Calculated properties

1. In2Ga2AsSb3 [Pm], neutral As interstitial, 32-atom cell, from the pure elements: DFT-LDA (remark: doubtful: it includes the strain energy of another functional's geometry) formation energy E_f 1.16 eV
2. Be2Zn2Te3Se [Pm]: PET-MAD-S 1.6+D3(BJ) (machine-learned potential) shear modulus (VRH average) 32.85 GPa, polycrystalline Young's modulus (Hill) 82.42 GPa, highest Γ-point phonon frequency of the simulation cell 481.1 cm^-1, mixing energy relative to BeZnTe2 and BeZnSe2 in the Pmc21 structure 30.97 meV atom⁻¹, Voigt-Reuss-Hill Poisson ratio ν_VRH 0.254, polycrystalline P-wave velocity 4.312 km s⁻¹
3. Ga3Al3P4Sb2 [Cm]: DFT-LDA calculated maximum bandgap in the neighbourhood of the Fermi energy 0.764 eV, calculated energy separation between the highest filled and lowest empty states 0.764 eV
4. Hf6Zr2CN7 [Pmmm, orthorhombic], neutral hafnium-site vacancy (site 1 of 4), 32-atom supercell, referenced to the pure elements: DFT-LDA (remark: doubtful: it includes the strain energy of another functional's geometry) formation energy E_f 3.63 eV